First-principles data

Task: estimate the RPBE result for the Zn atom at the Mo/Ta coincidence interface with Mo(110) ∥ bcc Ta(110) (one solute atom per 0.63 nm², matched at 9:8 surface cells, rotated by 19.5°, Ta strained by 1.1% and 1.1%) (remark: not checked against measurements; an idealized interface, with no sites tried inside the Ta; an atom of the conductor has entered the other material).
Answer: lowest segregation energy, referenced to a substitutional site in bulk Mo (negative values favour segregation) -0.30 eV

Task: estimate the DFT-r2SCAN result for Sb at the bcc Mo Σ11 (332)[11̄0] symmetric tilt boundary (substituting for Mo 1.9 Å from the boundary plane, one solute atom per 0.93 nm²) (remark: this method missed its lab check).
Answer: E_seg relative to a substitutional site in bulk Mo (negative if bound) -0.43 eV